First-principles data

Compound; Case; Functional; Remark; Bader charge of W (ground state) [e]; Bader charge of W (with the core hole, counting its charge) [e]
clean (110) surface of tungsten; "surface W atom (bonded to 10 W, and to In of the adsorbate; level with the adsorbate-free surface's top heavy atom; one of 3 alike) beside the adsorbed product of the step InMe3 → InMe2* + Me*, θ = 0.88 nm⁻²"; r2SCAN on r2SCAN+rVV10 geometries; the product may have lower forms; -0.04; -0.64